First-principles data

| formula | symmetry | case | method | remark | result |
|---|---|---|---|---|---|
| palmierite-type V$_2$Sr$_3$O$_8$ | - | -1.5% biaxial strain parallel to (10-10) | DFT (r2SCAN) | without LO-TO splitting | highest phonon wavenumber at q = 0 (without LO–TO splitting) 917 1/cm |
| Cu$_3$Sb | I4/mmm | - | DFT (PBEsol) | - | electronic density of states near the Fermi level (within about 0.2 eV) 0.359 states/eV per atom; average Fermi velocity 8.791 10⁵ m/s; ħω_p (directional average) 7.779 eV; Drude ħω_p (ab-plane component) 7.776 eV; unscreened plasma frequency along c 7.786 eV; orientationally averaged ρλ figure of merit 8.095 10⁻¹⁶ Ω m² |
| Ba2TeI2 | R-3m | - | r2SCAN+rVV10 | - | directionally averaged hole effective mass (harmonic mean) 0.822 m0 |
| Rh$_3$PdBi$_8$ | C2/m | - | DFT (r2SCAN) | - | mean atomic volume 25.1 A^3/atom |
| NbIn$_6$SbTe$_4$ | C2/m | - | WC | - | electronic density of states near the Fermi level (within about 0.4 eV) 0.502 states/eV per atom |
| Ga3Al2AsBi4 | Imm2 | - | DFT (r2SCAN) | - | density 6.479 g/cc; mean nearest-neighbour (NN) spacing 2.676 Å; lattice constant a 4.394 Å; b-axis length 4.404 Å; cell length c 31.10 Å; mean Bi-site bond distance (CN = 4) 2.729 Å |
| Al$_2$InSc$_3$N$_6$ | P-3m1 | - | TASK | - | CBM effective mass 0.50 m0 |
| Y2NiMg | P4/mmm | - | DFT (LDA) | without LO-TO splitting | highest phonon wavenumber at q = 0 (without LO–TO splitting) 223 1/cm |